| crystal | symmetry | case | functional | result |
|---|---|---|---|---|
| BiCuLi2S4 | Pc, no. 7 | - | PET-MAD-S 1.6 (machine-learned potential) | shear modulus (Hill average) 13.69 GPa; Young's modulus (Hill average) 36.64 GPa; Poisson's ratio (Hill average) 0.338; longitudinal speed of sound in a polycrystal 3.779 km/s; transverse speed of sound in a polycrystal 1.868 km/s; elastic Debye temperature 223.0 K |
| Ruddlesden–Popper O10Sr4Ti3 | - | at p = 3 GPa | r²SCAN | hole mass (harmonic mean over directions) 1.472 m_e |
| RbAs4N3O6 | P6/mmm | on the lattice of KAs4N3O6 | DD-r2SCANH | computed band gap 5.47 eV |
| Co7Rh | Imm2, no. 44 | - | r²SCAN | volume 11.2 Å³/atom |